Simulation summary

Compound  Space group  System  Functional  Remark  Surface energy per unit area [J m⁻²]
(10-10)-oriented rhombohedral Ga3O3N surface  R-3m  -  r2SCAN+rVV10  may be polar  2.65
Ba(O2)2  C2/c  (11-2) surface  r2SCAN+rVV10  -  0.40
Ge2Te3  C2  (001) surface  r2SCAN meta-GGA  -  0.04
(100)-oriented orthorhombic HgCa3O4 surface  Pmmn  -  r2SCAN meta-GGA  -  0.62
Ba2BiScO6  Fm-3m  (211) surface  r2SCAN meta-GGA  -  1.18
(100)-oriented cubic WV4Ti surface  F-43m  -  r2SCAN meta-GGA  -  2.72
(103)-oriented tetragonal SnIn4Se8 surface  P-4  -  r2SCAN+rVV10  perhaps lowered by a distortion  0.53
Nb3Pd  Pm-3n  (210) surface  r2SCAN meta-GGA  -  2.49
(011)-oriented monoclinic RhNiLa2O6 surface  P21/c  -  r2SCAN meta-GGA  -  1.33
(001)-oriented tetragonal PdZr2Sb3 surface  P-4m2  -  r2SCAN+rVV10  -  0.98
(010)-oriented monoclinic Al2GaNa4Si3O12I surface  Cc  -  r2SCAN meta-GGA  -  0.97
(001)-oriented monoclinic MoNbS4 surface  Pm  -  r2SCAN+rVV10  -  0.21
(213)-oriented tetragonal Mo2YNaO8 surface  I-4  -  r2SCAN+rVV10  -  0.91
PbSeO4  P21/c  (010) surface  r2SCAN meta-GGA  -  0.28
(116)-oriented tetragonal Al2Ni surface  I4/mmm  non-spin-polarized  r2SCAN meta-GGA  -  1.79
(210)-oriented tetragonal Al5RuMn4 surface  P4/m  -  r2SCAN meta-GGA  -  1.91
(31-1)-oriented monoclinic Ho5S7 surface  C2/m  -  r2SCAN meta-GGA  -  0.70
majindeite (Mo3Mg2O8)  -  (10-13) facet  r2SCAN+U  may be polar  1.45
(11-23)-oriented NiAs-type TiSb surface  -  -  r2SCAN+rVV10  -  1.39
(11-1)-oriented monoclinic SnCdAg2Se2S2 surface  C2  -  r2SCAN meta-GGA  -  0.34
(101)-oriented monoclinic ScMnBi2O6 surface  C2/c  -  r2SCAN meta-GGA  -  0.89
BeAl2S4  I-4  (103) surface  r2SCAN meta-GGA  -  0.76
(010)-oriented orthorhombic InZnSr3 surface  Cmcm  -  r2SCAN meta-GGA  -  0.33
Cu6TaNbTe8  P-4m2  (110) surface  r2SCAN meta-GGA  -  0.41